{"formula": "V₄ZnS₈", "sg": "No. 216", "xc": "r2SCAN", "formation enthalpy [eV per atom]": -1.1}
{"formula": "AgOs₃Re₂", "sg": "No. 187", "xc": "r2SCAN+rVV10", "formation enthalpy [eV per atom]": 0.1}
{"formula": "GaK₅Cs₂As₂", "sg": "No. 12", "xc": "r2SCAN", "formation enthalpy [eV per atom]": -0.4}
{"formula": "ordered Mg₂.₇₅Hg₀.₂₅As₂", "sg": "No. 5", "xc": "r2SCAN+rVV10", "formation enthalpy [eV per atom]": -0.7}
{"formula": "O3-Ni₂Na₃SbO₆", "xc": "r2SCAN+U", "formation enthalpy [eV per atom]": -1.7}
{"formula": "Tm₁₅H₄O₁₅F₁₁", "sg": "No. 156", "xc": "r2SCAN", "formation enthalpy [eV per atom]": -3.8}
{"formula": "GaAg₂Rb₃SeS₃", "sg": "No. 14", "xc": "r2SCAN+rVV10", "formation enthalpy [eV per atom]": -0.9}
{"formula": "SnY₂O₂S₂", "sg": "No. 166", "xc": "r2SCAN", "formation enthalpy [eV per atom]": -2.6}